First-principles data

Calculations on TaTiMo3 (I4mm) with HSE06 hybrid DFT yield a density of states within about 0.2 eV of the Fermi level of 0.786 states/eV per atom.

Calculations on VMnRu2 (P4/mmm) with optB88-vdW+SOC yield a density of states within about 0.2 eV of the Fermi level of 0.726 states/eV per atom, a largest spin moment on one atom of 3.077 μB and a largest orbital moment on one atom, in size of 0.032 μB.

With HSE06 hybrid DFT, we obtain for CoCuIn3 (P3m1) (under biaxial strain of +1% in the (11-20) plane) a density of states within about 0.2 eV of the Fermi level of 0.302 states/eV per atom.

Calculations on W2N (Pmmn) with DFT-LDA yield a density of states within about 0.2 eV of the Fermi level of 0.313 states/eV per atom.

With BEEF-vdW, we obtain for Al2BiSbTe4 (P2/m) (in the Al2BiAsTe4 lattice) a density of states within about 0.2 eV of the Fermi level of 0.408 states/eV per atom.

With GGA-PBEsol, we obtain for ordered RuTa0.5Nb0.5N2 (P3m1) a density of states within about 0.2 eV of the Fermi level of 0.535 states/eV per atom.

With HSE06 hybrid DFT, we obtain for ZrRuAl (P-62m) a density of states within about 0.2 eV of the Fermi level of 0.584 states/eV per atom.

Calculations on CoPtSe4 (P2/m) (+3% uniaxial strain along [010], other dimensions held) with HSE06 hybrid DFT yield a density of states within about 0.2 eV of the Fermi level of 0.233 states/eV per atom.

Calculations on V5RuSi2 (P-4m2) (in the V5RuGe2 lattice) with r2SCAN+SOC yield a density of states within about 0.2 eV of the Fermi level of 0.504 states/eV per atom.

With GGA-PBEsol, we obtain for NiAg2In4 (R-3m) a density of states within about 0.2 eV of the Fermi level of 0.426 states/eV per atom.

With v2-sregTM, we obtain for In2NAs (P-4m2) (-2.4% biaxial strain in the (001) plane) a density of states within about 0.2 eV of the Fermi level of 0.223 states/eV per atom and a mean Fermi velocity of 3.166 10⁵ m/s.

Calculations on rock-salt GaTe (under +4.5% shear between [001] and [110]) with rSCAN yield a density of states within about 0.2 eV of the Fermi level of 0.407 states/eV per atom, a mean Fermi velocity of 11.00 10⁵ m/s, an energy relative to the unstrained cell of 3.918 meV/atom and a shear stress of 1.250 GPa.

With GAM, we obtain for VPt3 (Pm-3m) (-3% uniaxial strain along [001]) a density of states within about 0.2 eV of the Fermi level of 1.213 states/eV per atom, a mean Fermi velocity of 2.235 10⁵ m/s, a spin polarisation near the Fermi level of 75.99 %, a largest spin moment on one atom of 1.569 μB, an energy relative to the unstrained cell of 8.179 meV/atom and a uniaxial stress, positive in tension of -5.402 GPa. In experiments on unstrained VPt3 (phase not stated), the ordered moment is 1 μB (for V, 1.7 K, atomically ordered).

Calculations on Ti2VC2 (R-3m) with DFT-LDA yield a density of states within about 0.2 eV of the Fermi level of 0.687 states/eV per atom.

Calculations on TiAl (P4/mmm) with GGA-PBEsol yield a density of states within about 0.2 eV of the Fermi level of 0.894 states/eV per atom.

Calculations on TaNbMo2 (F-43m) with rSCAN yield a density of states within about 0.2 eV of the Fermi level of 0.699 states/eV per atom, a mean Fermi velocity of 6.774 10⁵ m/s and an energy relative to the P4/mmm structure of 80.16 meV/atom.

Calculations on 3R-NbSe2 (-1.5% axial strain along [11-20] at fixed cross-section) with optB88-vdW yield a density of states within about 0.2 eV of the Fermi level of 0.960 states/eV per atom, a mean Fermi velocity of 2.249 10⁵ m/s, an energy relative to the unstrained cell of 2.257 meV/atom and a uniaxial stress, positive in tension of -2.198 GPa.

With TM, we obtain for Ge2Sn (Imm2) a density of states within about 0.2 eV of the Fermi level of 0.027 states/eV per atom.

With r2SCAN-L, we obtain for IrCu2Al (P2/m) a density of states within about 0.2 eV of the Fermi level of 0.362 states/eV per atom and a mean Fermi velocity of 6.150 10⁵ m/s.

Calculations on Zr2AlN (R-3m) with HSE06 hybrid DFT yield a density of states within about 0.2 eV of the Fermi level of 0.307 states/eV per atom and a mean Fermi velocity of 5.672 10⁵ m/s.

With r2SCAN meta-GGA, we obtain for YRu2B2 (I4/mmm) a density of states within about 0.2 eV of the Fermi level of 0.386 states/eV per atom, a shear modulus (Hill average) of 58.22 GPa, a Young's modulus (Hill average) of 151.6 GPa, an elastic constant C11 of 277.6 GPa, an elastic constant C12 of 111.5 GPa and an elastic constant C13 of 53.59 GPa.

Calculations on ScTiAg4Al2 (P4/mmm) with r2SCAN+rVV10 yield a density of states within about 0.2 eV of the Fermi level of 0.315 states/eV per atom.

Calculations on YSc2InN (P4/mmm) (uniaxially strained by -0.75% along [110]) with HSE12 yield a density of states within about 0.2 eV of the Fermi level of 0.374 states/eV per atom, an energy relative to the unstrained cell of 0.780 meV/atom and a uniaxial stress, positive in tension of -1.790 GPa.

With HSE06 hybrid DFT, we obtain for ordered NbGe0.5Sn0.5 (R-3m) (in the Pb2GeSn lattice) a density of states within about 0.2 eV of the Fermi level of 0.566 states/eV per atom.

Calculations on Y2Ni2Ga (Immm) (under biaxial strain of -0.75% in the (001) plane) with r2SCAN meta-GGA yield a density of states within about 0.2 eV of the Fermi level of 0.640 states/eV per atom, an energy relative to the unstrained cell of 0.884 meV/atom and a mean in-plane stress, positive in tension of -1.042 GPa.

With GGA-PBEsol, we obtain for Ga4BP4Sb (R3m) (under 12 GPa) a density of states within about 0.2 eV of the Fermi level of 0.128 states/eV per atom.

Calculations on RuPtNiAl3 (P4mm) with r2SCAN meta-GGA yield a density of states within about 0.2 eV of the Fermi level of 0.276 states/eV per atom, a Drude plasma energy (mean over directions) of 5.348 eV, a Drude plasma energy (in the basal plane) of 6.046 eV, a Drude plasma energy (along c) of 3.565 eV, a resistivity times mean free path, ρλ (mean over directions) of 13.13 10⁻¹⁶ Ω m² and a resistivity times mean free path, ρλ (in the basal plane) of 10.11 10⁻¹⁶ Ω m².

With LAK, we obtain for ordered Mg0.5Cd0.5Sc (P4/mmm) a density of states within about 0.2 eV of the Fermi level of 1.004 states/eV per atom and a mean Fermi velocity of 2.753 10⁵ m/s.

Calculations on BaPdRhGe2 (I-4m2) (in the BaCoRhGe2 lattice) with optB86b-vdW yield a density of states within about 0.2 eV of the Fermi level of 0.658 states/eV per atom.

With GGA-PBEsol, we obtain for ordered Zr0.5Ti0.5RuN2 (Pmmm) a density of states within about 0.2 eV of the Fermi level of 0.740 states/eV per atom, a spin polarisation near the Fermi level of -11.61 % and a largest spin moment on one atom of 0.277 μB.

Calculations on Hg4OTe3 (P3m1) with GGA-PBEsol yield a density of states within about 0.2 eV of the Fermi level of 0.149 states/eV per atom.

With GGA-PBEsol, we obtain for Be2Zr (P6/mmm) a density of states within about 0.2 eV of the Fermi level of 0.652 states/eV per atom, a mean Fermi velocity of 3.962 10⁵ m/s, a Drude plasma energy (mean over directions) of 4.658 eV, a Drude plasma energy (in the basal plane) of 4.143 eV, a Drude plasma energy (along c) of 5.548 eV and a resistivity times mean free path, ρλ (mean over directions) of 9.831 10⁻¹⁶ Ω m².